Computed values

A Ta_B center in Al₇BN₈ (Cm, no. 8) (an ordered alloy, with the pure elements as reservoirs) was studied in HSE06 (remark: a hybrid suits this metal reservoir poorly; not checked against measurements), where its formation energy with the Fermi level at midgap equals -0.41 eV, its most stable charge state with the Fermi level at midgap equals 2 e, its formation energy E_f of the defect with charge +2 for a Fermi level at the top of the valence band equals -5.46 eV, its formation energy E_f of the defect with charge +1 for a Fermi level at the top of the valence band equals -2.47 eV, its formation energy E_f of the defect with charge 0 for a Fermi level at the top of the valence band equals 1.14 eV and its formation energy E_f of the defect with charge -1 for a Fermi level at the top of the valence band equals 5.90 eV.

Within r²SCAN with HSE06 band edges, interstitial Ru in zinc-blende AlAs (F-43m) (with the pure elements as reservoirs) (remark: a lower state may be missing; not checked against measurements) is found to have a formation energy with the Fermi level at midgap of 2.25 eV and a most stable charge state with the Fermi level at midgap of 0.00 e.

Sr on In's site in ZnInGaO4 (R3m) (with the pure elements as reservoirs) was studied in rev-vdW-DF2 with HSE06 band edges (remark: not checked against measurements), where its formation energy with the Fermi level at midgap equals -0.64 eV and its most stable charge state with the Fermi level at midgap equals -1 e.

Within HSE06, an Alᵢ center in Si₂CN₄ (Aea2, no. 41) (with the pure elements as reservoirs) (remark: a lower state may be missing; not checked against measurements) is found to have a formation energy with the Fermi level at midgap of 2.32 eV, a most stable charge state with the Fermi level at midgap of 0.00 e, a formation energy E_f of the defect with charge +3 for a Fermi level at the top of the valence band of -4.47 eV, a formation energy E_f of the defect with charge +1 for a Fermi level at the top of the valence band of -0.37 eV, a formation energy E_f of the defect with charge 0 for a Fermi level at the top of the valence band of 2.32 eV and a formation energy E_f of the defect with charge -1 for a Fermi level at the top of the valence band of 5.54 eV.

Within rev-vdW-DF2 with HSE06 band edges, Zr on Si's site in 4H-SiC (P63mc) (on the 2a site with 4 C neighbours at a mean 1.88 Å, with the pure elements as reservoirs) (remark: not checked against measurements) is found to have a formation energy with the Fermi level at midgap of 2.08 eV and a most stable charge state with the Fermi level at midgap of 0.00 e.

Within HSE06, an O_As center in InAs (with the pure elements as reservoirs) (remark: not checked against measurements) is found to have a formation energy with the Fermi level at midgap of -0.69 eV, a most stable charge state with the Fermi level at midgap of 1 e and a formation energy E_f of the defect with charge +1 for a Fermi level at the top of the valence band of -0.91 eV.

W on Mo's site in 2H-MoS2 (P63/mmc) (with the pure elements as reservoirs) was studied in rev-vdW-DF2 with HSE06 band edges (remark: not checked against measurements), where its formation energy with the Fermi level at midgap equals 0.18 eV and its most stable charge state with the Fermi level at midgap equals 0.00 e.

An Agᵢ center in anatase TiO₂ (I4₁/amd, no. 141) (with the pure elements as reservoirs) was studied in rev-vdW-DF2 with HSE06 band edges (remark: a lower state may be missing; not checked against measurements), where its formation energy with the Fermi level at midgap equals 1.81 eV and its most stable charge state with the Fermi level at midgap equals 2 e.